monoclinic As2CaO8Pt [C2/m, no. 12], +2% biaxial strain in the (001) plane | PBE0 | calculated band-gap energy 3.97 eV
orthorhombic NbWZr [Imma, no. 74], on the lattice of NbVW | DFT (PBEsol) | resistivity ρ at 300 K 30.1 uOhm cm
SnCl4 [C2/c], at 3 GPa | HSE06+D3(BJ) | V/N 24.8 Å³/atom
In2GaAlP4 [R3m] | DFT (r2SCAN) | formation energy from the elements -0.47 eV/atom